DFT results

Calculations on Ta2W2B [Cmcm] with a learned potential, harmonic, on a structure that the potential relaxed and DFT didn't yield a lowest Γ-point optical phonon frequency from a machine-learned potential (negative if imaginary) of 64 1/cm, a maximum phonon frequency at Γ from a machine-learned interatomic potential (no NAC) of 630 1/cm, a lowest phonon frequency at cell-doubling wavevectors from a machine-learning potential (negative if imaginary) of 32 1/cm, a MLIP minimum phonon frequency ω_min (negative if imaginary, otherwise 0) of 0 1/cm, a maximum phonon frequency (machine-learning potential) of 659 1/cm and an average vibrational frequency calculated with a machine-learned force field of 246 1/cm. Calculations on CNScTa [P4/nmm] with a learned potential, harmonic, on a structure that the potential relaxed and DFT didn't yield a lowest Γ-point optical phonon frequency from a machine-learned potential (negative if imaginary) of 131 1/cm, a maximum phonon frequency at Γ from a machine-learned interatomic potential (no NAC) of 637 1/cm, a lowest phonon frequency at cell-doubling wavevectors from a machine-learning potential (negative if imaginary) of 67 1/cm, a MLIP minimum phonon frequency ω_min (negative if imaginary, otherwise 0) of 0 1/cm, a maximum phonon frequency (machine-learning potential) of 690 1/cm and an average vibrational frequency calculated with a machine-learned force field of 395 1/cm. With a learned potential, harmonic, on a structure that the potential relaxed and DFT didn't, we obtain for Sc9Mo11Ge4Si12 [Pm] (element: Ge) a lowest Γ-point optical phonon frequency from a machine-learned potential (negative if imaginary) of 85 1/cm, a maximum phonon frequency at Γ from a machine-learned interatomic potential (no NAC) of 447 1/cm, a lowest phonon frequency at cell-doubling wavevectors from a machine-learning potential (negative if imaginary) of 50 1/cm, a MLIP minimum phonon frequency ω_min (negative if imaginary, otherwise 0) of 0 1/cm, a maximum phonon frequency (machine-learning potential) of 447 1/cm and an average vibrational frequency calculated with a machine-learned force field of 254 1/cm. With a learned potential, harmonic, on a structure that the potential relaxed and DFT didn't, we obtain for CaTiSiO5 [P21/c] (element: Ca) a lowest Γ-point optical phonon frequency from a machine-learned potential (negative if imaginary) of 76 1/cm, a maximum phonon frequency at Γ from a machine-learned interatomic potential (no NAC) of 1029 1/cm, a lowest phonon frequency at cell-doubling wavevectors from a machine-learning potential (negative if imaginary) of 49 1/cm, a MLIP minimum phonon frequency ω_min (negative if imaginary, otherwise 0) of 0 1/cm, a maximum phonon frequency (machine-learning potential) of 1081 1/cm and an average vibrational frequency calculated with a machine-learned force field of 447 1/cm. Calculations on AuGa6Y [P4/mmm] (element: Y) with a learned potential, harmonic, on a structure that the potential relaxed and DFT didn't yield a lowest Γ-point optical phonon frequency from a machine-learned potential (negative if imaginary) of 14 1/cm, a maximum phonon frequency at Γ from a machine-learned interatomic potential (no NAC) of 270 1/cm, a lowest phonon frequency at cell-doubling wavevectors from a machine-learning potential (negative if imaginary) of -7 1/cm and a maximum phonon frequency (machine-learning potential) of 276 1/cm. Calculations on Al2GeO5 [C2/c] with a learned potential, harmonic, on a structure that the potential relaxed and DFT didn't yield a lowest Γ-point optical phonon frequency from a machine-learned potential (negative if imaginary) of 201 1/cm, a maximum phonon frequency at Γ from a machine-learned interatomic potential (no NAC) of 862 1/cm, a lowest phonon frequency at cell-doubling wavevectors from a machine-learning potential (negative if imaginary) of 120 1/cm, a MLIP minimum phonon frequency ω_min (negative if imaginary, otherwise 0) of 0 1/cm, a maximum phonon frequency (machine-learning potential) of 990 1/cm and an average vibrational frequency calculated with a machine-learned force field of 491 1/cm. Calculations on La4Ni2O12TiZr [P21/m] with a learned potential, harmonic, on a structure that the potential relaxed and DFT didn't yield a lowest Γ-point optical phonon frequency from a machine-learned potential (negative if imaginary) of 76 1/cm, a maximum phonon frequency at Γ from a machine-learned interatomic potential (no NAC) of 776 1/cm, a lowest phonon frequency at cell-doubling wavevectors from a machine-learning potential (negative if imaginary) of 40 1/cm, a MLIP minimum phonon frequency ω_min (negative if imaginary, otherwise 0) of 0 1/cm, a maximum phonon frequency (machine-learning potential) of 777 1/cm and an average vibrational frequency calculated with a machine-learned force field of 317 1/cm. Calculations on Ag2Cd9La [I41/amd] (element: La) with a learned potential, harmonic, on a structure that the potential relaxed and DFT didn't yield a lowest Γ-point optical phonon frequency from a machine-learned potential (negative if imaginary) of 28 1/cm, a maximum phonon frequency at Γ from a machine-learned interatomic potential (no NAC) of 172 1/cm, a lowest phonon frequency at cell-doubling wavevectors from a machine-learning potential (negative if imaginary) of 23 1/cm, a MLIP minimum phonon frequency ω_min (negative if imaginary, otherwise 0) of 0 1/cm, a maximum phonon frequency (machine-learning potential) of 174 1/cm and an average vibrational frequency calculated with a machine-learned force field of 98 1/cm. Calculations on CaCu2O2 [I41/amd] with a learned potential, harmonic, on a structure that the potential relaxed and DFT didn't yield a lowest Γ-point optical phonon frequency from a machine-learned potential (negative if imaginary) of 73 1/cm, a maximum phonon frequency at Γ from a machine-learned interatomic potential (no NAC) of 641 1/cm, a lowest phonon frequency at cell-doubling wavevectors from a machine-learning potential (negative if imaginary) of -26 1/cm, a MLIP minimum phonon frequency ω_min (negative if imaginary, otherwise 0) of -26 1/cm and a maximum phonon frequency (machine-learning potential) of 712 1/cm. With a learned potential, harmonic, on a structure that the potential relaxed and DFT didn't, we obtain for Al4F24KNa11 [R3] a lowest Γ-point optical phonon frequency from a machine-learned potential (negative if imaginary) of 54 1/cm, a maximum phonon frequency at Γ from a machine-learned interatomic potential (no NAC) of 639 1/cm, a lowest phonon frequency at cell-doubling wavevectors from a machine-learning potential (negative if imaginary) of 47 1/cm, a MLIP minimum phonon frequency ω_min (negative if imaginary, otherwise 0) of 0 1/cm, a maximum phonon frequency (machine-learning potential) of 684 1/cm and an average vibrational frequency calculated with a machine-learned force field of 288 1/cm. Calculations on WB2 (tungsten diboride) [P63/mmc] with a learned potential, harmonic, on a structure that the potential relaxed and DFT didn't yield a lowest Γ-point optical phonon frequency from a machine-learned potential (negative if imaginary) of 154 1/cm, a maximum phonon frequency at Γ from a machine-learned interatomic potential (no NAC) of 784 1/cm, a lowest phonon frequency at cell-doubling wavevectors from a machine-learning potential (negative if imaginary) of 101 1/cm, a MLIP minimum phonon frequency ω_min (negative if imaginary, otherwise 0) of 0 1/cm, a maximum phonon frequency (machine-learning potential) of 784 1/cm and an average vibrational frequency calculated with a machine-learned force field of 491 1/cm. With a learned potential, harmonic, on a structure that the potential relaxed and DFT didn't, we obtain for CdO3Pb [R-3] a lowest Γ-point optical phonon frequency from a machine-learned potential (negative if imaginary) of 93 1/cm, a maximum phonon frequency at Γ from a machine-learned interatomic potential (no NAC) of 579 1/cm, a lowest phonon frequency at cell-doubling wavevectors from a machine-learning potential (negative if imaginary) of 57 1/cm, a MLIP minimum phonon frequency ω_min (negative if imaginary, otherwise 0) of 0 1/cm, a maximum phonon frequency (machine-learning potential) of 584 1/cm and an average vibrational frequency calculated with a machine-learned force field of 296 1/cm. With a learned potential, harmonic, on a structure that the potential relaxed and DFT didn't, we obtain for HfN2Ta [P63/mmc] a lowest Γ-point optical phonon frequency from a machine-learned potential (negative if imaginary) of 89 1/cm, a maximum phonon frequency at Γ from a machine-learned interatomic potential (no NAC) of 635 1/cm, a lowest phonon frequency at cell-doubling wavevectors from a machine-learning potential (negative if imaginary) of 51 1/cm, a MLIP minimum phonon frequency ω_min (negative if imaginary, otherwise 0) of 0 1/cm, a maximum phonon frequency (machine-learning potential) of 635 1/cm and an average vibrational frequency calculated with a machine-learned force field of 341 1/cm. With a learned potential, harmonic, on a structure that the potential relaxed and DFT didn't, we obtain for NF3 (nitrogen trifluoride) [P213] a lowest Γ-point optical phonon frequency from a machine-learned potential (negative if imaginary) of -26 1/cm, a maximum phonon frequency at Γ from a machine-learned interatomic potential (no NAC) of 1049 1/cm, a lowest phonon frequency at cell-doubling wavevectors from a machine-learning potential (negative if imaginary) of -29 1/cm, a MLIP minimum phonon frequency ω_min (negative if imaginary, otherwise 0) of -29 1/cm and a maximum phonon frequency (machine-learning potential) of 1053 1/cm. Calculations on AgIn2O6Sr6 [I4/mmm] with a learned potential, harmonic, on a structure that the potential relaxed and DFT didn't yield a lowest Γ-point optical phonon frequency from a machine-learned potential (negative if imaginary) of 35 1/cm, a maximum phonon frequency at Γ from a machine-learned interatomic potential (no NAC) of 452 1/cm, a lowest phonon frequency at cell-doubling wavevectors from a machine-learning potential (negative if imaginary) of -53 1/cm, a MLIP minimum phonon frequency ω_min (negative if imaginary, otherwise 0) of -53 1/cm and a maximum phonon frequency (machine-learning potential) of 455 1/cm. With a learned potential, harmonic, on a structure that the potential relaxed and DFT didn't, we obtain for Cr3Zr2Ge4Ta3N16 [P2] a lowest Γ-point optical phonon frequency from a machine-learned potential (negative if imaginary) of 40 1/cm, a maximum phonon frequency at Γ from a machine-learned interatomic potential (no NAC) of 838 1/cm, a lowest phonon frequency at cell-doubling wavevectors from a machine-learning potential (negative if imaginary) of -10 1/cm, a MLIP minimum phonon frequency ω_min (negative if imaginary, otherwise 0) of -10 1/cm and a maximum phonon frequency (machine-learning potential) of 838 1/cm. With a learned potential, harmonic, on a structure that the potential relaxed and DFT didn't, we obtain for Ca2MnO4 (dicalcium manganate) [I4/mmm] a lowest Γ-point optical phonon frequency from a machine-learned potential (negative if imaginary) of 164 1/cm, a maximum phonon frequency at Γ from a machine-learned interatomic potential (no NAC) of 626 1/cm, a lowest phonon frequency at cell-doubling wavevectors from a machine-learning potential (negative if imaginary) of -145 1/cm, a MLIP minimum phonon frequency ω_min (negative if imaginary, otherwise 0) of -145 1/cm and a maximum phonon frequency (machine-learning potential) of 895 1/cm. Calculations on Ni2P2O7 (nickel(II) pyrophosphate) [Fdd2] with a learned potential, harmonic, on a structure that the potential relaxed and DFT didn't yield a lowest Γ-point optical phonon frequency from a machine-learned potential (negative if imaginary) of 39 1/cm, a maximum phonon frequency at Γ from a machine-learned interatomic potential (no NAC) of 1192 1/cm, a lowest phonon frequency at cell-doubling wavevectors from a machine-learning potential (negative if imaginary) of 41 1/cm and a maximum phonon frequency (machine-learning potential) of 1248 1/cm. Calculations on Ni2PdSb [I4/mmm] with a learned potential, harmonic, on a structure that the potential relaxed and DFT didn't yield a lowest Γ-point optical phonon frequency from a machine-learned potential (negative if imaginary) of 85 1/cm, a maximum phonon frequency at Γ from a machine-learned interatomic potential (no NAC) of 243 1/cm, a lowest phonon frequency at cell-doubling wavevectors from a machine-learning potential (negative if imaginary) of -24 1/cm, a MLIP minimum phonon frequency ω_min (negative if imaginary, otherwise 0) of -24 1/cm and a maximum phonon frequency (machine-learning potential) of 250 1/cm. Calculations on LiBaLaIrO6 [F-43m] with a learned potential, harmonic, on a structure that the potential relaxed and DFT didn't yield a lowest Γ-point optical phonon frequency from a machine-learned potential (negative if imaginary) of -164 1/cm, a maximum phonon frequency at Γ from a machine-learned interatomic potential (no NAC) of 760 1/cm, a lowest phonon frequency at cell-doubling wavevectors from a machine-learning potential (negative if imaginary) of -116 1/cm, a MLIP minimum phonon frequency ω_min (negative if imaginary, otherwise 0) of -164 1/cm and a maximum phonon frequency (machine-learning potential) of 760 1/cm. With a learned potential, harmonic, on a structure that the potential relaxed and DFT didn't, we obtain for Rb11Ag3O5 [R3m] a lowest Γ-point optical phonon frequency from a machine-learned potential (negative if imaginary) of 19 1/cm, a maximum phonon frequency at Γ from a machine-learned interatomic potential (no NAC) of 294 1/cm, a lowest phonon frequency at cell-doubling wavevectors from a machine-learning potential (negative if imaginary) of 10 1/cm, a MLIP minimum phonon frequency ω_min (negative if imaginary, otherwise 0) of 0 1/cm, a maximum phonon frequency (machine-learning potential) of 296 1/cm and an average vibrational frequency calculated with a machine-learned force field of 118 1/cm. Calculations on Na2BeF4 (sodium tetrafluoroberyllate) [Ama2] (element: Na) with a learned potential, harmonic, on a structure that the potential relaxed and DFT didn't yield a lowest Γ-point optical phonon frequency from a machine-learned potential (negative if imaginary) of 53 1/cm, a maximum phonon frequency at Γ from a machine-learned interatomic potential (no NAC) of 905 1/cm, a lowest phonon frequency at cell-doubling wavevectors from a machine-learning potential (negative if imaginary) of 12 1/cm, a MLIP minimum phonon frequency ω_min (negative if imaginary, otherwise 0) of 0 1/cm, a maximum phonon frequency (machine-learning potential) of 941 1/cm and an average vibrational frequency calculated with a machine-learned force field of 330 1/cm. Calculations on Ga4La3O12Y [R32] with a learned potential, harmonic, on a structure that the potential relaxed and DFT didn't yield a lowest Γ-point optical phonon frequency from a machine-learned potential (negative if imaginary) of -59 1/cm, a maximum phonon frequency at Γ from a machine-learned interatomic potential (no NAC) of 749 1/cm, a lowest phonon frequency at cell-doubling wavevectors from a machine-learning potential (negative if imaginary) of -41 1/cm, a MLIP minimum phonon frequency ω_min (negative if imaginary, otherwise 0) of -59 1/cm and a maximum phonon frequency (machine-learning potential) of 750 1/cm. Calculations on Fe2O4Pb [Pnma] with a learned potential, harmonic, on a structure that the potential relaxed and DFT didn't yield a lowest Γ-point optical phonon frequency from a machine-learned potential (negative if imaginary) of 34 1/cm, a maximum phonon frequency at Γ from a machine-learned interatomic potential (no NAC) of 602 1/cm, a lowest phonon frequency at cell-doubling wavevectors from a machine-learning potential (negative if imaginary) of 30 1/cm, a MLIP minimum phonon frequency ω_min (negative if imaginary, otherwise 0) of 0 1/cm, a maximum phonon frequency (machine-learning potential) of 602 1/cm and an average vibrational frequency calculated with a machine-learned force field of 296 1/cm. Calculations on LiMgBi [F-43m] with a learned potential, harmonic, on a structure that the potential relaxed and DFT didn't yield a lowest Γ-point optical phonon frequency from a machine-learned potential (negative if imaginary) of 201 1/cm, a maximum phonon frequency at Γ from a machine-learned interatomic potential (no NAC) of 257 1/cm, a lowest phonon frequency at cell-doubling wavevectors from a machine-learning potential (negative if imaginary) of 43 1/cm, a MLIP minimum phonon frequency ω_min (negative if imaginary, otherwise 0) of 0 1/cm, a maximum phonon frequency (machine-learning potential) of 335 1/cm and an average vibrational frequency calculated with a machine-learned force field of 179 1/cm. Calculations on Ta2Si4O13 [P321] with a learned potential, harmonic, on a structure that the potential relaxed and DFT didn't yield a lowest Γ-point optical phonon frequency from a machine-learned potential (negative if imaginary) of 38 1/cm, a maximum phonon frequency at Γ from a machine-learned interatomic potential (no NAC) of 1230 1/cm, a lowest phonon frequency at cell-doubling wavevectors from a machine-learning potential (negative if imaginary) of 29 1/cm, a MLIP minimum phonon frequency ω_min (negative if imaginary, otherwise 0) of 0 1/cm, a maximum phonon frequency (machine-learning potential) of 1244 1/cm and an average vibrational frequency calculated with a machine-learned force field of 503 1/cm. Calculations on Ta3Re2B2 [Cmmm] with a learned potential, harmonic, on a structure that the potential relaxed and DFT didn't yield a lowest Γ-point optical phonon frequency from a machine-learned potential (negative if imaginary) of 112 1/cm, a maximum phonon frequency at Γ from a machine-learned interatomic potential (no NAC) of 643 1/cm, a lowest phonon frequency at cell-doubling wavevectors from a machine-learning potential (negative if imaginary) of 61 1/cm, a MLIP minimum phonon frequency ω_min (negative if imaginary, otherwise 0) of 0 1/cm, a maximum phonon frequency (machine-learning potential) of 687 1/cm and an average vibrational frequency calculated with a machine-learned force field of 286 1/cm. With a learned potential, harmonic, on a structure that the potential relaxed and DFT didn't, we obtain for La2NiO6Ti [P-1] a lowest Γ-point optical phonon frequency from a machine-learned potential (negative if imaginary) of 73 1/cm, a maximum phonon frequency at Γ from a machine-learned interatomic potential (no NAC) of 755 1/cm, a lowest phonon frequency at cell-doubling wavevectors from a machine-learning potential (negative if imaginary) of 48 1/cm, a MLIP minimum phonon frequency ω_min (negative if imaginary, otherwise 0) of 0 1/cm, a maximum phonon frequency (machine-learning potential) of 765 1/cm and an average vibrational frequency calculated with a machine-learned force field of 326 1/cm. With a learned potential, harmonic, on a structure that the potential relaxed and DFT didn't, we obtain for CaCrP2O7 [C2] a lowest Γ-point optical phonon frequency from a machine-learned potential (negative if imaginary) of 101 1/cm, a maximum phonon frequency at Γ from a machine-learned interatomic potential (no NAC) of 1143 1/cm, a lowest phonon frequency at cell-doubling wavevectors from a machine-learning potential (negative if imaginary) of -77 1/cm, a MLIP minimum phonon frequency ω_min (negative if imaginary, otherwise 0) of -77 1/cm and a maximum phonon frequency (machine-learning potential) of 1231 1/cm. Calculations on PdSn4 [Ccce] with a learned potential, harmonic, on a structure that the potential relaxed and DFT didn't yield a lowest Γ-point optical phonon frequency from a machine-learned potential (negative if imaginary) of 43 1/cm, a maximum phonon frequency at Γ from a machine-learned interatomic potential (no NAC) of 168 1/cm, a lowest phonon frequency at cell-doubling wavevectors from a machine-learning potential (negative if imaginary) of 22 1/cm, a MLIP minimum phonon frequency ω_min (negative if imaginary, otherwise 0) of 0 1/cm, a maximum phonon frequency (machine-learning potential) of 168 1/cm and an average vibrational frequency calculated with a machine-learned force field of 104 1/cm. With a learned potential, harmonic, on a structure that the potential relaxed and DFT didn't, we obtain for Ca3P2F4 [Pmm2] a lowest Γ-point optical phonon frequency from a machine-learned potential (negative if imaginary) of 100 1/cm, a maximum phonon frequency at Γ from a machine-learned interatomic potential (no NAC) of 435 1/cm, a lowest phonon frequency at cell-doubling wavevectors from a machine-learning potential (negative if imaginary) of 49 1/cm, a MLIP minimum phonon frequency ω_min (negative if imaginary, otherwise 0) of 0 1/cm, a maximum phonon frequency (machine-learning potential) of 438 1/cm and an average vibrational frequency calculated with a machine-learned force field of 253 1/cm. Calculations on WO3 (tungsten(VI) oxide) [P6mm] with a learned potential, harmonic, on a structure that the potential relaxed and DFT didn't yield a lowest Γ-point optical phonon frequency from a machine-learned potential (negative if imaginary) of -138 1/cm, a lowest phonon frequency at cell-doubling wavevectors from a machine-learning potential (negative if imaginary) of -107 1/cm, a MLIP minimum phonon frequency ω_min (negative if imaginary, otherwise 0) of -138 1/cm and a maximum phonon frequency (machine-learning potential) of 1063 1/cm.